Simulation summary

Crystal	Symmetry	Case	Functional	Heat of formation [eV/atom]	measured
CsAuS	Cmcm	-	vdW-DF-cx	-0.80	-
CaNiSi	Pnma	-	r2SCAN	-0.51	-
orthorhombic Sr(HF)2(HF2)F	Pcca	-	r2SCAN	-2.54	-
orthorhombic barium bromide	Pnma	-	r2SCAN+rVV10	-2.56	formation enthalpy = -758 kJ/mol (298 K)
tetragonal BaCdBiAs	I4/mmm	-	r2SCAN+rVV10	-0.79	-
hexagonal Zn5Al	P63/mmc	-	PBEsol	0.02	-
trigonal CuBe4	P-3m1	-	r2SCAN	0.05	-
monoclinic Ca2WO5	P21/c	-	HSE06	-2.74	-
calcite-type ScBO3	R-3c	-	r2SCAN+rVV10	-3.32	-
tetragonal HfBi2	I4/mcm	-	r2SCAN	-0.17	-
rhombohedral CaGeTe2	R-3m	non-spin-polarized	r2SCAN	-0.89	-
Li3MgPd2Si2	R3m	-	r2SCAN	-0.53	-
rhombohedral Na4BaTe2	R3m	-	r2SCAN+rVV10	-1.01	-
tetragonal Na2NiRuAs2	P-4m2	-	r2SCAN	-0.43	-
NASICON-type rubidium zirconium phosphate	-	-	r2SCAN	-2.97	-
KFeZnAs2	I-4m2	-	r2SCAN	-0.43	-
monoclinic NaAsS2	P21/c	-	r2SCAN+rVV10	-0.72	-
monoclinic Cs2Hf2O5	C2/m	-	r2SCAN+rVV10	-3.07	-
K2Tl2SiTe4	C2/c	-	r2SCAN+rVV10	-0.61	-
L21 Cu2ZrIn	-	-	r2SCAN	-0.28	-
tetragonal La2H5	P4/mmm	-	r2SCAN	-0.71	-
cubic V2TcRu	Fm-3m	-	r2SCAN	-0.39	-
hexagonal NaSnBi	P63mc	-	r2SCAN+rVV10	-0.22	-
monoclinic potassium pyrosulfate	C2/c	-	r2SCAN	-1.81	formation enthalpy = -474.2 kcal/mol